Q: What does DFT (PBEsol) give for neutral magnesium on the silver site in monoclinic Mg<sub>8</sub>YAg<sub>4</sub> (space group C2/m) (26 atoms per supercell, pure elements as reference)?
A: The defect formation enthalpy ΔH<sub>f</sub> is 0.52 eV.